{"formula": "Li3AsSSe3", "sg": "Cc", "xc": "HSE12", "calculated energy band gap [eV]": 0.00}
{"formula": "YCuHf2N4", "sg": "Cmcm", "xc": "HISS", "calculated energy band gap [eV]": 1.31}
{"formula": "CaAgSb", "sg": "Pnma", "xc": "HSE06", "calculated energy band gap [eV]": 0.48}
{"formula": "V5TaSiC3", "sg": "P3m1", "xc": "PBEsol", "calculated energy band gap [eV]": 0.00}
{"formula": "MgHgTe2", "sg": "Amm2", "xc": "DD-r2SCANH", "calculated energy band gap [eV]": 1.06}
{"formula": "Si2S3Se", "sg": "P1", "case": "P1 order", "xc": "RS-DDH", "calculated energy band gap [eV]": 4.43}
{"formula": "MnPd2Al4", "sg": "R-3m", "xc": "PBEsol", "calculated energy band gap [eV]": 0.00}
{"formula": "CdZnHfSe4", "sg": "I-4", "xc": "PBE0", "calculated energy band gap [eV]": 3.42}